Simulation summary

When Na2CaAl2SiO4(PO4)2 (I41/acd) (metal: Na, role: anode) is calculated with r²SCAN, the mean voltage with Na down to 0.05 V is 0.63 V, the capacity for Na down to 0.05 V is 804 mAh/g and the change of volume with Na down to 0.05 V is 141 %. When Cd6ClHOS5(001) (#11) is calculated with HSE06, as a correction to r²SCAN+rVV10, the ionisation energy by HSE06 at the most stable face is 7.60 eV and the electron affinity by HSE06 is 5.27 eV. We ran r²SCAN+rVV10 on chalcopyrite AgAlTe2 and found that its energy of a vacancy of Te in a face is 1.50 eV. When B12Ga4Hf12Sn5 (#157) is calculated with r²SCAN, the formation energy is -0.73 eV/atom.